Calculated properties

At the optB88-vdW//rev-vdW-DF2 level, the surface reaction SiHN(C(CH3)(NCH3))(CH3)(ads) → Me-amd(ads) + SiH(ads) on Ru(0001) (Me-amd: N,N'-dimethylacetamidinate) (remark: the same calculation in rev-vdW-DF2 missed its lab check) shows an Ea from the adsorbed reactant of 0.26 eV. According to rev-vdW-DF2, the H-transfer step from adsorbed CH2NH to the Mo(321) surface, CH2NH* → CH2N* + H* (remark: this method missed its lab check) has an Ea from the adsorbed reactant of 0.89 eV and an energy of the activated complex relative to the reactant in the gas phase of -1.79 eV. According to rev-vdW-DF2, CF2CO(a) → CF2(a) + CO(a) on the iridium (211) surface (remark: this method missed its lab check) has an Ea from the adsorbed reactant of 0.18 eV and an energy of the activated complex relative to the reactant in the gas phase of -3.23 eV. According to r²SCAN+rVV10//rev-vdW-DF2, the H-transfer step from adsorbed CH3N to the Rh(111) surface, CH3N* → CH2N* + H* (remark: the same calculation in rev-vdW-DF2 missed its lab check; the slab's lower magnetic state isn't used) has an Ea from the adsorbed reactant of 0.84 eV.